Calculated properties

Within r2SCAN+D3(BJ), Sr$_{2}$CdGeN (P2$_{1}$/m, #11) (biaxial ε$_{∥}$ = -1%, (001) plane) is found to have a DOS within ~0.2 eV of E$_{F}$ of 0.432 states/eV per atom, a strain-induced change in total energy of 1.700 meV atom⁻¹ and a direction-averaged in-plane stress σ$_{ip}$ (positive for tension) of -1.086 GPa.